compound & case & functional & remark & result \\
\hline
reaction HCOOH* + O* → HCOO* + OH* on Mo(110) precovered with 10.7 O per nm² & 1.12 nm² of surface per periodic cell & harmonic transition-state theory on rev-vdW-DF2 & this method missed its lab check on clean surfaces' barriers; the layer has a lower arrangement that the search missed & log10 of the reverse rate constant in s⁻¹ at 300 °C, per site at unit coverages 6.7 \\
surface reaction AlH(CH3)2Cl(ads) + RuCl3(ads) → Ru(CH3)Cl3(ads) + AlH(CH3)Cl(ads) on Al-terminated RuAl(100) & - & harmonic transition-state theory on r2SCAN+rVV10//rev-vdW-DF2 & the same calculation in rev-vdW-DF2 missed its lab check on barriers; the barrier may be too low, as DFT didn't follow the whole path & log10 of the reverse rate constant in s⁻¹ at 300 °C, per site at unit coverages 6.2 \\
reaction Si2H6* → SiH3SiH2* + H* on Si-terminated tetragonal MoSi2(112) precovered with 4.0 N(CH3)2 per nm² & 1.24 nm² of surface per periodic cell & harmonic transition-state theory on RPBE//rev-vdW-DF2 & the barrier may be too high, as the path starts above the reactants' lowest state; the saddle is mainly another motion than the bond's breaking & log10 of the reverse rate constant in s⁻¹ at 300 °C, per site at unit coverages -3.4; decadic logarithm of the reactive sticking coefficient at 300 °C in the absence of blocking by the layer -24.5 \\
Al(CH3CH(CH2)CH3)2* + RhCl(PF3)2* → Al(CH3CH(CH2)CH3)2Cl* + Rh(PF3)2* on the Al/Rh-terminated RhAl(110) surface & - & harmonic transition-state theory on rev-vdW-DF2 & this method missed its lab check on barriers; an adsorbate has partly split; no saddle, as the path falls straight to the products & log10 of the reverse rate constant in s⁻¹ at 300 °C, per site at unit coverages 4.8 \\